Simulation summary

With optB86b-vdW, we obtain for tetragonal YNiZnSi₂ (space group I4̄m2) a formation energy of -0.67 eV/atom.
With PBEsol, we obtain for tetragonal Zr₄AgGa (space group I422) a density of states within about 0.4 eV of the Fermi level of 1.114 states/eV per atom and a highest zone-centre vibration of the computed cell of 264.1 cm⁻¹.